{"compound": "H-saturated Si(100)-2×1 (two H per dimer, one on each Si)", "system": "reaction Si-H* + InMe2(dmp) → Si-InMe(dmp)* + CH4 (ligand exchange on a hydrogen-ended surface; dmp = 3-dimethylaminopropyl), simulation cell of area 1.18 nm²", "method": "HSE06-D3(BJ)//r2SCAN+rVV10 with a ωB97M-V cluster correction", "remark": "not checked against measurements", "reactant E_ad (negative for exothermic adsorption) [eV]": -0.64, "energy of reaction ΔE_r (reactants and products both separated) [eV]": -1.44, "net energy change for adsorption plus surface reaction, starting from separated reactants and excluding product desorption [eV]": -1.35}
{"compound": "clean Ge(111)-(2×2) adatom reconstruction", "system": "reaction Si2Cl6(g) → SiCl3* + SiCl3* (dissociative adsorption; SiCl3 goes to the Ge rest atom and SiCl3 to the Ge adatom) at an adatom and the nearest rest atom (bare Ge and bare Ge), surface supercell of 1.66 nm²", "method": "r2SCAN+rVV10", "remark": "not checked against measurements", "pre-reaction adsorption energy, negative when bound [eV]": -0.52, "E_rxn (product vs. separated reactants) [eV]": -1.71}